Calculated properties

At the PET-MAD-S 1.6 (machine-learned potential) level, AsGeHgPSn (Pm, #6) shows a formation energy from the elements of 0.00 eV/atom.
According to HSE06, GeHfRu4Zn2 (P4/mmm, #123) has a C33 of 338.1 GPa, a C44 of 120.9 GPa, a Poisson's ratio νH in the Hill approximation of 0.291, a polycrystalline longitudinal sound velocity of 5.568 km/s, a transverse acoustic velocity vT in polycrystalline form of 3.024 km/s and an elastic-constant Debye temperature TD of 414.8 K.
According to r2SCAN, MgCdPt3Si (R3m) has a formation energy from the elements of -0.70 eV/atom.
According to TM, Hf2Mo9Ti (Immm, #71) has an average DOS within approximately ±0.4 eV of the Fermi level of 0.683 states/eV per atom.
According to PBEsol, CoMn5 (P-62m, #189) has a formation energy from the elements of -0.06 eV/atom.
At the PBEsol level, TaV8 (I4/mmm, #139) (+1.5% isotropic strain within the (001) plane) shows an average DOS within approximately ±0.2 eV of the Fermi level of 1.646 states/eV per atom, a strain-induced change in total energy of 5.038 meV per atom and an avg. in-plane stress (+ = tension) of 4.060 GPa.
At the MACE-MPA-0 (machine-learned potential) level, NpRu2Si2 (I4/mmm) shows a C44 of 44.58 GPa and a Poisson's ratio νH in the Hill approximation of 0.342.
At the r2SCAN level, CsCl-type strontium telluride (Pm-3m, #221) shows a threshold energy for strong absorption (10 per micrometer) of 2.277 eV, a R(589 nm) of 28.43 %, a 589 nm refractive index of 3.268, a 589 nm extinction coefficient of 0.222, a 193 nm refractive index of 1.719 and a 193 nm extinction coefficient of 1.950. In experiments on SrTe (Fm-3m), the refractive index is 2.408 (at 589 nm).